Calculations on NiAuIn (Imma, #74) with WC yield a volume of 18 Å³/atom.